At the a hydrogen-like model (on r²SCAN+rVV10's band mass) level, a Be interstitial defect (Beᵢ) in tetragonal MgZnSn₂As₄ (I-4) (remark: a hydrogen-like estimate) shows a donor level below the CBM of 0.01 eV and an ionization energy of the deepest defect level, measured from the nearer band edge of 0.02 eV.
According to r²SCAN+rVV10, against HSE06's band edges, a Na interstitial defect (Naᵢ) in tetragonal AgMg₂AlTe₄ (I-42m) has a donor level below the CBM of 0.39 eV, an acceptor level position above E_v of 2.29 eV and an ionization energy of the deepest defect level, measured from the nearer band edge of 0.39 eV.
At the r²SCAN, against HSE06's band edges level, a Kr interstitial defect (Krᵢ) in rhombohedral magnesium zirconate (MgZrO₃) (R3c) shows a donor level below the CBM of 3.98 eV, an acceptor level position above E_v of 5.92 eV and an ionization energy of the deepest defect level, measured from the nearer band edge of 2.48 eV.
According to r²SCAN, against HSE06's band edges, interstitial Na in α-quartz SiO2 (P3221) has a donor level below the CBM of 1.25 eV and an ionization energy of the deepest defect level, measured from the nearer band edge of 1.25 eV.
At the r²SCAN+rVV10, against HSE06's band edges level, a S interstitial defect (Sᵢ) in WZ indium phosphide shows a donor level below the CBM of 1.36 eV and an ionization energy of the deepest defect level, measured from the nearer band edge of 0.12 eV.
According to r²SCAN, against HSE06's band edges, vanadium incorporated on the Zr sublattice in monoclinic zirconia has a donor level below the CBM of 3.08 eV, a V defect level depth (deepest level) of 2.45 eV and an acceptor level position above E_v of 2.75 eV.
At the r²SCAN, against HSE06's band edges level, Na on Sr's site in Sr3WO6 (Cc) shows a donor level below the CBM of 3.08 eV, an ionization energy of the deepest defect level, measured from the nearer band edge of 1.47 eV and an acceptor level position above E_v of 1.47 eV.
At the r²SCAN, against HSE06's band edges level, a Cu interstitial defect (Cuᵢ) in tetragonal Ca₃Ta₂O₈ (I4₁/a) shows a donor level below the CBM of 1.07 eV, an acceptor level position above E_v of 4.76 eV and an ionization energy of the deepest defect level, measured from the nearer band edge of 1.85 eV.
According to r²SCAN+rVV10, against HSE06's band edges, Al incorporated on the Sn sublattice (Al_Sn) in orthorhombic MgSnAsP (I2₁2₁2₁) has a donor level below the CBM of 1.63 eV, an acceptor level position above E_v of 0.09 eV and an ionization energy of the deepest defect level, measured from the nearer band edge of 0.09 eV.
According to r²SCAN, against HSE06's band edges, a Mn interstitial defect (Mnᵢ) in β-zinc diphosphide (P2₁/c) has a donor level below the CBM of 0.34 eV and an ionization energy of the deepest defect level, measured from the nearer band edge of 0.34 eV.
According to r²SCAN+rVV10, against HSE06's band edges, Ge incorporated on the S sublattice (Ge_S) in orthorhombic Mg₄Te₃S (Pmm2) has a donor level below the CBM of 2.09 eV, an acceptor level position above E_v of 1.52 eV and an ionization energy of the deepest defect level, measured from the nearer band edge of 1.14 eV.
At the r²SCAN, against HSE06's band edges level, Zr on Nb's site in wolframite-type ScNbO4 (P2/c) shows a donor level below the CBM of 4.29 eV, an acceptor level position above E_v of 0.93 eV and an ionization energy of the deepest defect level, measured from the nearer band edge of 0.93 eV.